First-principles data

We ran r2SCAN+rVV10 on originally adsorbate-free Ge(100) with buckled dimer rows in p(2×2) order, with 3.1 N nm⁻² added by adsorption (periodic surface cell, 1.28 nm² in area) (remark: a rebuilt layer, which a real surface needn't reach; from a provisional projection) and found that its mean ICOHP of the intact Ge–Ge back bonds before modification, for surface Ge bonded to 1 N of the added atoms is -4.83 eV and its bond-averaged ICOHP for intact back bonds from surface Ge with 1 added N to neighboring Ge, after modification is -4.77 eV.